DFT results

| Formula | System | Theory | Remark | Switching barrier [meV per formula unit] |
|---|---|---|---|---|
| polar orthorhombic (Pca21) HfO₂ with La on 3.12% of the cation sites and Nb on 3.12% of the cation sites | zero external stress, one special quasi-random Hf₃₀LaNbO₆₄ cell, domain-wall-free switching with interchange of the spacer and polar layers | HSE06 on r²SCAN+rVV10 geometries | not checked against measurements; may be too low, as this method's own top may lie elsewhere; another path to the same state is lower | 36.8 |